DFT results

gas-phase abstraction MoO2(acac)2 + OH → MoO2(CH3C(O)CHC(CH2)O)(acac) + H2O, acac: acetylacetonate / ωB97M-V//ωB97X-D3(BJ) / Eckart tunneling factor at the highest transition state (100 °C) 1 / Eckart tunneling factor at the highest transition state (200 °C) 1 / Eckart tunneling factor at the highest transition state (300 °C) 1 / Eckart tunneling factor at the highest transition state (400 °C) 1
gas-phase ligand exchange WH2Cp2 + SiH3N(CH3)2 → WH(N(CH3)2)Cp2 + SiH4 / ωB97M-V//ωB97X-D3(BJ) / Eckart tunneling factor at the highest transition state (100 °C) 1.2 / Eckart tunneling factor at the highest transition state (200 °C) 1.1 / Eckart tunneling factor at the highest transition state (300 °C) 1.1 / Eckart tunneling factor at the highest transition state (400 °C) 1.1
gas-phase protolysis Sc(MeCp)3 + N2H4 → Sc(NH2NH)(MeCp)2 + MeCpH, MeCpH: 1-methylcyclopentadiene / ωB97M-V//ωB97X-D3(BJ) / Eckart tunneling factor at the highest transition state (100 °C) 3.2 / Eckart tunneling factor at the highest transition state (200 °C) 2.1 / Eckart tunneling factor at the highest transition state (300 °C) 1.7 / Eckart tunneling factor at the highest transition state (400 °C) 1.5
protonolysis reaction TiBr$_4$(g) + CH$_3$CH$_2$OH(g) → Ti(CH$_3$CH$_2$O)Br$_3$(g) + HBr(g) / ωB97M-V//ωB97X-D3(BJ) / Eckart tunneling factor at the highest transition state (100 °C) 1.6 / Eckart tunneling factor at the highest transition state (200 °C) 1.3 / Eckart tunneling factor at the highest transition state (300 °C) 1.2 / Eckart tunneling factor at the highest transition state (400 °C) 1.2
gas-phase ligand exchange Rh(acac)(cod) + AlI3 → Rh(cod)I + Al(acac)I2, acac: acetylacetonate, cod: 1,5-cyclooctadiene / ωB97M-V//ωB97X-D3(BJ) / Eckart tunneling factor at the highest transition state (100 °C) 1 / Eckart tunneling factor at the highest transition state (200 °C) 1 / Eckart tunneling factor at the highest transition state (300 °C) 1 / Eckart tunneling factor at the highest transition state (400 °C) 1
homogeneous gas reaction Nb(CH$_3$)$_3$Cl$_2$ + O → Nb(CH$_2$)(CH$_3$)$_2$Cl$_2$ + OH (abstraction by O) / ωB97M-V//ωB97X-D3(BJ) / Eckart tunneling factor at the highest transition state (100 °C) 3.3 / Eckart tunneling factor at the highest transition state (200 °C) 2.2 / Eckart tunneling factor at the highest transition state (300 °C) 1.7 / Eckart tunneling factor at the highest transition state (400 °C) 1.5
reaction Nb(N(CH$_3$)$_2$)5(g) + Si$_2$H$_6$(g) → Nb(N(CH$_3$)$_2$)4(SiH$_3$)(g) + SiH$_3$N(CH$_3$)$_2$(g) / ωB97M-V//ωB97X-D3(BJ) / Eckart tunneling factor at the highest transition state (100 °C) 1 / Eckart tunneling factor at the highest transition state (200 °C) 1 / Eckart tunneling factor at the highest transition state (300 °C) 1 / Eckart tunneling factor at the highest transition state (400 °C) 1
the gas-phase protolysis CrO2Cl2 + (CH3)2NNH2 → CrO2(CH3N(CH3)NH)Cl + HCl / ωB97M-V//ωB97X-D3(BJ) / Eckart tunneling factor at the highest transition state (100 °C) 1 / Eckart tunneling factor at the highest transition state (200 °C) 1 / Eckart tunneling factor at the highest transition state (300 °C) 1 / Eckart tunneling factor at the highest transition state (400 °C) 1
gas-phase protolysis Rh(hfac)(CO)2 + CH3CH(CH3)OH → Rh(CH3CH(CH3)O)(CO)2 + Hhfac, Hhfac: hexafluoroacetylacetone (enol), hfac: hexafluoroacetylacetonate / ωB97M-V//ωB97X-D3(BJ) / Eckart tunneling factor at the highest transition state (100 °C) 1 / Eckart tunneling factor at the highest transition state (200 °C) 1 / Eckart tunneling factor at the highest transition state (300 °C) 1 / Eckart tunneling factor at the highest transition state (400 °C) 1